First-principles data

We ran HSE06 on r²SCAN geometries on a Ga atom (neighbours O at 1.83, 1.84 and 1.89 Å; H at 1.59 Å; nearest metal Zn at 3.09 Å; 1.59 Å from the defect) at an O vacancy holding one H (charge -1; as H on metal; the missing O was bonded to 2 In, 1 Ga and 1 Zn; nearest metals Zn at 1.8 Å, Ga at 1.9 Å, In at 2.0 Å, In at 2.6 Å and In at 3.8 Å) in InGaZnO4 in a low-density amorphous state at 5.24 g/cm³ (remark: such values missed their lab check; a learned potential made the glass; it may ionize in a larger cell; metals trap two of the electrons, and in HSE06 such forms are almost never as stable as charge +1) and found that its C_Q (e²qQ/h) of ⁷¹Ga is -16.4 MHz and its asymmetry parameter of the nuclear quadrupole interaction is 0.89.